Calculated properties

r2SCAN+rVV10 run on freestanding (100)-oriented ZrO₂ thin film 6 cation layers thick, cut from the ferroelectric orthorhombic Pca2_1 phase, polar axis c, 1×2 cell, bare, doped with 2 N for O and 1 O vacancy per 51 Å² cell, dopants in the middle layers (remark: not checked against measurements; the doped film is only metastable) finished: solution energy with NH₃ consumed and H₂O released = 3.333 eV per N, magnitude of the doping-induced change in the vacuum-level step = 0.15 eV